Calculated properties

hybrid DFT (HSE06) run on ordered AlSb0.5As0.5 (P-4m2), substitutional titanium impurity at the aluminum site, an ordered alloy finished: distance from the Ti atom to its nearest neighbour, As (charge +1) = 2.49 Å, displacement of the Ti atom from the lattice site (charge +1) = 0.14 Å, distance from the Ti atom to its nearest neighbour, As (charge 0) = 2.54 Å, displacement of the Ti atom from the lattice site (charge 0) = 0.20 Å, distance from the Ti atom to its nearest neighbour, As (charge -1) = 2.59 Å, displacement of the Ti atom from the lattice site (charge -1) = 0.14 Å
DFT (r2SCAN) run on ordered Ga0.875Al0.125As (F-43m), substitutional titanium impurity at the gallium site, an ordered alloy, on the 24g site with 4 As neighbours at a mean 2.46 Å finished: distance from the Ti atom to its nearest neighbour, As (charge +1) = 2.48 Å, displacement of the Ti atom from the lattice site (charge +1) = 0.07 Å, distance from the Ti atom to its nearest neighbour, As (charge 0) = 2.50 Å, displacement of the Ti atom from the lattice site (charge 0) = 0.05 Å, distance from the Ti atom to its nearest neighbour, As (charge -1) = 2.52 Å, displacement of the Ti atom from the lattice site (charge -1) = 0.02 Å